At the r2SCAN level, tetragonal WZr₂Ge₂ (space group P4/mbm) shows a density of 9.57 g/cm³, an energy above competing phases of 59 meV/atom, a cohesive energy of 6.06 eV/atom and a states at Fermi level of 0.27 per eV per atom.
At the r2SCAN level, tetragonal Tl₂RbF₃ (space group P4/mmm) shows a density of 7.98 g/cm³, an energy above competing phases of 96 meV/atom and a cohesive energy of 3.37 eV/atom.
At the r2SCAN level, cubic Pd₂₀Y₃Si₆ (space group Fm3̄m) shows a density of 9.34 g/cm³, an energy above competing phases of -36 meV/atom, a cohesive energy of 5.05 eV/atom and a states at Fermi level of 0.37 per eV per atom.
Measurements on AuCsO (tetragonal, KAgO type, I-4) find a density of 7.21 g/cm³ (X-ray). According to r²SCAN+rVV10, orthorhombic AuCsO (space group Cmcm) has a density of 6.57 g/cm³ and a cohesive energy of 3.38 eV/atom.
At the r2SCAN level, cubic AlBaKF₆ (space group F4̄3m) shows a density of 4.06 g/cm³, an energy above competing phases of 2 meV/atom and a cohesive energy of 5.16 eV/atom.
According to r²SCAN+rVV10, příbramite (CuSbSe₂) (space group Pnma) has a density of 6.07 g/cm³, an energy above competing phases of -9 meV/atom and a cohesive energy of 3.33 eV/atom.
According to r2SCAN, Sr2MgWO6 (space group I4/m) has a density of 6.44 g/cm³, an energy above competing phases of -55 meV/atom and a cohesive energy of 6.05 eV/atom.
At the r2SCAN level, orthorhombic ZnAg₂I₄ (space group Pmn2₁) shows a density of 5.11 g/cm³, an energy above competing phases of 0 meV/atom and a cohesive energy of 2.23 eV/atom.
As measured, TiNa2O3 (phase not stated) has a density of 3.19 g/cm³. At the r²SCAN+rVV10 level, monoclinic TiNa₂O₃ (space group P2₁/c) shows a density of 3.00 g/cm³, an energy above competing phases of 24 meV/atom and a cohesive energy of 5.30 eV/atom.
Experimentally, ZnLiAs (zincblende, F-43m) has a density of 4.58 g/cm³. According to r2SCAN, hexagonal ZnLiAs (space group P6₃mc) has a density of 4.91 g/cm³, an energy above competing phases of 34 meV/atom and a cohesive energy of 2.57 eV/atom.
At the r2SCAN level, tetragonal AcHS (space group P4/nmm) shows a density of 7.09 g/cm³, an energy above competing phases of 34 meV/atom and a cohesive energy of 4.75 eV/atom.
According to r2SCAN, rhombohedral CuRhLi₂ (space group R3̄m) has a density of 5.78 g/cm³, a cohesive energy of 3.19 eV/atom and a states at Fermi level of 0.403 per eV per atom.
At the r²SCAN+rVV10 level, Ba3AgO4F (space group C2/m) shows a density of 5.92 g/cm³, an energy above competing phases of 217 meV/atom and a cohesive energy of 4.71 eV/atom.
At the r2SCAN level, orthorhombic ZnBaO₂ (space group Cmcm) shows a density of 6.29 g/cm³ and a cohesive energy of 4.55 eV/atom.
According to r2SCAN, monoclinic ReBiCs₂O₆ (space group Cm) has a density of 5.34 g/cm³, an energy above competing phases of 166 meV/atom and a cohesive energy of 4.49 eV/atom.
Measurements on Ga2Te3 (F-43m) find a cohesive energy of 3.04 eV per atom (heats of formation). Measurements on Ga2Te3 (sphalerite, F-43m) find a density of 5.75 g/cm³. According to r2SCAN, monoclinic Ga₂Te₃ (space group Cc) has a density of 5.40 g/cm³, an energy above competing phases of -3 meV/atom and a cohesive energy of 2.90 eV/atom.
At the r2SCAN level, tetragonal AlPS₄ (space group P4̄2c) shows a density of 2.35 g/cm³, an energy above competing phases of 29 meV/atom and a cohesive energy of 3.80 eV/atom.
According to r2SCAN, hexagonal TiAs (space group P6₃/mmc) has a density of 5.90 g/cm³, an energy above competing phases of -156 meV/atom, a cohesive energy of 4.84 eV/atom and a states at Fermi level of 0.47 per eV per atom.
According to r²SCAN+rVV10, tetragonal PdTaRbAs₂ (space group I4̄m2) has a density of 7.15 g/cm³, an energy above competing phases of -7 meV/atom, a cohesive energy of 4.56 eV/atom and a states at Fermi level of 0.16 per eV per atom.
According to r2SCAN, K2AuAs (space group Cmcm) has a density of 4.90 g/cm³ and an energy above competing phases of -56 meV/atom.
At the r2SCAN level, monoclinic ZrTl₂S₃ (space group P2₁/m) shows a density of 6.32 g/cm³, an energy above competing phases of -17 meV/atom and a cohesive energy of 4.30 eV/atom.
According to r2SCAN, hexagonal Rh₆Li₂B₃ (space group P6̄m2) has a density of 9.01 g/cm³, a cohesive energy of 5.20 eV/atom and a states at Fermi level of 0.348 per eV per atom.
At the r²SCAN+rVV10 level, orthorhombic La₂Si₄CN₆ (space group Pnma) shows a density of 5.04 g/cm³, an energy above competing phases of -14 meV/atom and a cohesive energy of 6.36 eV/atom.
At the r2SCAN level, cubic AuTlTe (space group P2₁3) shows a density of 9.50 g/cm³, an energy above competing phases of 58 meV/atom and a cohesive energy of 2.79 eV/atom.